{"compound": "orthorhombic UNiGe", "space_group": "Pnma", "method": "DFT-r2SCAN", "electric field gradient Vzz at Ni [×10²¹ V/m²]": 2.74, "EFG asymmetry parameter η at the Ni site": 0.47, "magnitude of the Ni quadrupole coupling constant [MHz]": 10.8, "highest NQR transition frequency for Ni [MHz]": 5.57, "electric field gradient Vzz at Ge [×10²¹ V/m²]": 2.96, "EFG asymmetry parameter η at the Ge site": 0.50}
{"compound": "monoclinic Ti4CuSi4", "space_group": "C2/m", "method": "DFT-r2SCAN", "electric field gradient Vzz at Cu [×10²¹ V/m²]": -2.76, "EFG asymmetry parameter η at the Cu site": 0.06, "magnitude of the Cu quadrupole coupling constant [MHz]": 14.7, "highest NQR transition frequency for Cu [MHz]": 7.35}
{"compound": "monoclinic K2Cr2UTe6", "space_group": "C2/m", "method": "r2SCAN+rVV10", "electric field gradient Vzz at K [×10²¹ V/m²]": -1.59, "EFG asymmetry parameter η at the K site": 0.26, "magnitude of the K quadrupole coupling constant [MHz]": 2.32, "highest NQR transition frequency for K [MHz]": 1.17, "electric field gradient Vzz at Cr [×10²¹ V/m²]": -0.64, "EFG asymmetry parameter η at the Cr site": 0.21}
{"compound": "orthorhombic Au4Al3Sn", "space_group": "Pmm2", "method": "DFT-r2SCAN", "electric field gradient Vzz at Sn [×10²¹ V/m²]": -6.72, "EFG asymmetry parameter η at the Sn site": 0.86}
{"compound": "Ba2Au4In3Bi", "space_group": "P-4m2", "method": "DFT-r2SCAN", "electric field gradient Vzz at Ba [×10²¹ V/m²]": -1.58, "EFG asymmetry parameter η at the Ba site": 0.32, "magnitude of the Ba quadrupole coupling constant [MHz]": 9.04, "highest NQR transition frequency for Ba [MHz]": 4.60, "electric field gradient Vzz at Bi [×10²¹ V/m²]": -39.5, "EFG asymmetry parameter η at the Bi site": 0.00}
{"compound": "monoclinic Rb5TlI6", "space_group": "C2/m", "method": "r2SCAN+rVV10", "electric field gradient Vzz at Tl [×10²¹ V/m²]": -0.159, "EFG asymmetry parameter η at the Tl site": 0.17}
{"compound": "monoclinic RuBr4", "space_group": "P2/m", "method": "r2SCAN+rVV10", "electric field gradient Vzz at Ru [×10²¹ V/m²]": 6.34, "EFG asymmetry parameter η at the Ru site": 0.43, "magnitude of the Ru quadrupole coupling constant [MHz]": 70.5, "highest NQR transition frequency for Ru [MHz]": 20.5}
{"compound": "triclinic Cs4HgP2S8", "space_group": "P-1", "method": "r2SCAN+rVV10", "electric field gradient Vzz at P [×10²¹ V/m²]": 4.05, "EFG asymmetry parameter η at the P site": 0.12}
{"compound": "monoclinic Ti5VC3", "space_group": "C2/m", "method": "DFT-r2SCAN", "electric field gradient Vzz at V [×10²¹ V/m²]": 7.06, "EFG asymmetry parameter η at the V site": 0.83, "magnitude of the V quadrupole coupling constant [MHz]": 8.88, "highest NQR transition frequency for V [MHz]": 1.76}
{"compound": "Ag2HfBr6", "space_group": "R-3", "method": "r2SCAN+rVV10", "electric field gradient Vzz at Ag [×10²¹ V/m²]": 2.77, "EFG asymmetry parameter η at the Ag site": 0.00, "electric field gradient Vzz at Hf [×10²¹ V/m²]": 1.70, "EFG asymmetry parameter η at the Hf site": 0.00, "magnitude of the Hf quadrupole coupling constant [MHz]": 139, "highest NQR transition frequency for Hf [MHz]": 29.7}
{"compound": "trigonal LaYCu2Ga2", "space_group": "P-3m1", "method": "DFT-r2SCAN", "electric field gradient Vzz at Cu [×10²¹ V/m²]": 5.60, "EFG asymmetry parameter η at the Cu site": 0.00, "magnitude of the Cu quadrupole coupling constant [MHz]": 29.8, "highest NQR transition frequency for Cu [MHz]": 14.9, "electric field gradient Vzz at Ga [×10²¹ V/m²]": 9.27, "EFG asymmetry parameter η at the Ga site": 0.00}
{"compound": "RbGeNbS5", "space_group": "P-1", "method": "r2SCAN+rVV10", "electric field gradient Vzz at Rb [×10²¹ V/m²]": 2.22, "EFG asymmetry parameter η at the Rb site": 0.23, "magnitude of the Rb quadrupole coupling constant [MHz]": 7.15, "highest NQR transition frequency for Rb [MHz]": 3.61, "electric field gradient Vzz at Ge [×10²¹ V/m²]": 5.19, "EFG asymmetry parameter η at the Ge site": 0.73}
{"compound": "Ba4Zn2Ga3", "space_group": "C2/m", "method": "DFT-r2SCAN", "electric field gradient Vzz at Zn [×10²¹ V/m²]": -2.87, "EFG asymmetry parameter η at the Zn site": 0.45, "magnitude of the Zn quadrupole coupling constant [MHz]": 8.46, "highest NQR transition frequency for Zn [MHz]": 2.45}
{"compound": "trigonal ZnPuCl6", "space_group": "P-31m", "method": "r2SCAN+rVV10", "electric field gradient Vzz at Zn [×10²¹ V/m²]": -0.48, "EFG asymmetry parameter η at the Zn site": 0.00, "magnitude of the Zn quadrupole coupling constant [MHz]": 1.41, "highest NQR transition frequency for Zn [MHz]": 0.422, "electric field gradient Vzz at Cl [×10²¹ V/m²]": -8.55, "EFG asymmetry parameter η at the Cl site": 0.71}
{"compound": "monoclinic SrAlSbO5", "space_group": "C2/c", "method": "DFT-r2SCAN", "electric field gradient Vzz at Sr [×10²¹ V/m²]": 13.3, "EFG asymmetry parameter η at the Sr site": 0.32, "magnitude of the Sr quadrupole coupling constant [MHz]": 97.7, "highest NQR transition frequency for Sr [MHz]": 16.2, "electric field gradient Vzz at Al [×10²¹ V/m²]": -0.81, "EFG asymmetry parameter η at the Al site": 0.56}
{"compound": "tetragonal V2RuRh9", "space_group": "P4/mmm", "method": "DFT-r2SCAN", "electric field gradient Vzz at V [×10²¹ V/m²]": -0.46, "EFG asymmetry parameter η at the V site": 0.00, "magnitude of the V quadrupole coupling constant [MHz]": 0.574, "highest NQR transition frequency for V [MHz]": 0.123, "electric field gradient Vzz at Ru [×10²¹ V/m²]": -0.98, "EFG asymmetry parameter η at the Ru site": 0.00}
{"compound": "orthorhombic La5RhSi2", "space_group": "Pnma", "method": "DFT-r2SCAN", "electric field gradient Vzz at Rh [×10²¹ V/m²]": 15.2, "EFG asymmetry parameter η at the Rh site": 0.52, "electric field gradient Vzz at Si [×10²¹ V/m²]": 1.36, "EFG asymmetry parameter η at the Si site": 1}
{"compound": "CrPd8Au2", "space_group": "C2/m", "method": "DFT-r2SCAN", "electric field gradient Vzz at Cr [×10²¹ V/m²]": 1.51, "EFG asymmetry parameter η at the Cr site": 0.28, "magnitude of the Cr quadrupole coupling constant [MHz]": 5.49, "highest NQR transition frequency for Cr [MHz]": 2.78}
{"compound": "LaMn2CmO6", "space_group": "Pmc21", "method": "r2SCAN+U", "electric field gradient Vzz at La [×10²¹ V/m²]": -10.3, "EFG asymmetry parameter η at the La site": 0.99, "magnitude of the La quadrupole coupling constant [MHz]": 51.2, "highest NQR transition frequency for La [MHz]": 9.81, "electric field gradient Vzz at Mn [×10²¹ V/m²]": -0.75, "EFG asymmetry parameter η at the Mn site": 0.27}
{"compound": "monoclinic Sr3In2Sn4", "space_group": "C2/m", "method": "DFT-r2SCAN", "electric field gradient Vzz at In [×10²¹ V/m²]": 8.36, "EFG asymmetry parameter η at the In site": 0.67, "magnitude of the In quadrupole coupling constant [MHz]": 156, "highest NQR transition frequency for In [MHz]": 25.0}
{"compound": "tetragonal Na2Mn2OSe2", "space_group": "I4/mmm", "method": "DFT-r2SCAN", "electric field gradient Vzz at Na [×10²¹ V/m²]": -0.31, "EFG asymmetry parameter η at the Na site": 0.00, "magnitude of the Na quadrupole coupling constant [MHz]": 0.782, "highest NQR transition frequency for Na [MHz]": 0.391, "electric field gradient Vzz at Mn [×10²¹ V/m²]": -7.14, "EFG asymmetry parameter η at the Mn site": 0.06}
{"compound": "orthorhombic Cs2NaInBi2", "space_group": "Ibam", "method": "r2SCAN+rVV10", "electric field gradient Vzz at Cs [×10²¹ V/m²]": -3.58, "EFG asymmetry parameter η at the Cs site": 0.10, "magnitude of the Cs quadrupole coupling constant [MHz]": 0.297, "highest NQR transition frequency for Cs [MHz]": 0.064, "electric field gradient Vzz at Na [×10²¹ V/m²]": 0.69, "EFG asymmetry parameter η at the Na site": 0.23}
{"compound": "hexagonal LaNi4Al", "space_group": "P-6m2", "method": "DFT-r2SCAN", "electric field gradient Vzz at La [×10²¹ V/m²]": 7.56, "EFG asymmetry parameter η at the La site": 0.00, "magnitude of the La quadrupole coupling constant [MHz]": 37.7, "highest NQR transition frequency for La [MHz]": 8.07, "electric field gradient Vzz at Al [×10²¹ V/m²]": -3.11, "EFG asymmetry parameter η at the Al site": 0.00}
{"compound": "monoclinic Rb2SiTeSeS", "space_group": "C2/m", "method": "r2SCAN+rVV10", "electric field gradient Vzz at Si [×10²¹ V/m²]": -2.46, "EFG asymmetry parameter η at the Si site": 0.84, "electric field gradient Vzz at Te [×10²¹ V/m²]": 51.1, "EFG asymmetry parameter η at the Te site": 0.12, "electric field gradient Vzz at Se [×10²¹ V/m²]": 30.0, "EFG asymmetry parameter η at the Se site": 0.15}